Simulation summary

Formula & Symmetry & System & Functional & Result \\
\hline
Hf2CS2 & I4/mmm & - & PBE+D3(BJ) & enthalpy of formation -0.91 eV per atom \\
InF$_3$ & #221 & on the lattice of ScF3 & DFT-PBEsol & CBM effective mass 0.43 m0 \\